DFT results

r2SCAN+rVV10 on rev-vdW-DF2 geometries gives an ordered monolayer of the sulfonic acid C10H5F17O3S (R-SO3H → RSO3* + ½ H2, R = 1H,1H,2H,2H-perfluorodecyl) on clean Ru(0001) single-crystal surface (remark: this kind of calculation missed its lab check) a molecular areal density of lowest energy per molecule (candidates 2.27, 2.65 and 3.17) of 3.17 molecules/nm².
DFT-PBEsol predicts that randomly placed Br atoms on Cu sites in copper (Fm3̄m, No. 225) (concentration of 2.9 per 100 host sites) has a typical spacing from one bromine atom to the closest other bromine atom of 3.76 Å, a typical nearest-neighbor distance from Br to Cu of 2.52 Å and a typical spacing from one copper atom to the closest other copper atom of 2.48 Å.
PBEsol on r2SCAN geometries predicts that N on O's site (1.6 Å into the amorphous HfO2 from the electrode's outer plane; nearest its centre are N at 0.0 Å, Al at 1.8 Å and Hf at 2.0 Å) in a stack of HfO₂ (amorphous) contacted on both sides by Ti₃AlC(001) (remark: atoms' shifts narrowly missed their lab check; one small model of the interface; the stack's own moments are left out) has an initial-state O 1s BE with the defect minus that without it, for one atom 2.9 Å from the defect center of -0.05 eV, an initial-state O 1s BE with the defect minus that without it, for one atom 3.0 Å from the defect center of -0.04 eV, a mean initial-state O 1s core-level shift (CLS) in binding energy due to the defect for 2 atoms at 3.2 Å from its centre of -0.09 eV, an initial-state O 1s BE with the defect minus that without it, for one atom 3.4 Å from the defect center of -0.11 eV, an initial-state Ti 2p BE with the defect minus that without it, for one atom 3.5 Å from the defect center of 0.02 eV and an initial-state Hf 4f BE with the defect minus that without it, for one atom 3.7 Å from the defect center of -0.02 eV.
LC-ωPBE-D3(BJ)/SMD//B3LYP-D4 gives the aqueous cleavage of the In-O bond of In(OH)2(H2O)-OZn(OH)(H2O)2 (a cluster model of an oxide of In, Ga, Zn or Sn, such as IGZO or ITO) by acid hydrolysis with H3O⁺ (3 extra explicit H2O, [etchant] = 1 M, hydrolysis pathway) (remark: this method missed its lab check; the change with temperature is unreliable; the metal has fewer neighbors than in many solids, so may react far more easily than its film; the metal may hold too few waters; ωB97M-V's barriers on metals are below measured ones; forms with a further bridge, which can be much lower, were left out) a log10 of the pseudo-first-order Eyring rate constant per bond in s⁻¹ at 80 °C and 1 mol/L etchant of 7.6 and a log10 of the pseudo-first-order Eyring rate constant per bond in s⁻¹ at 160 °C and 1 mol/L etchant of 8.4.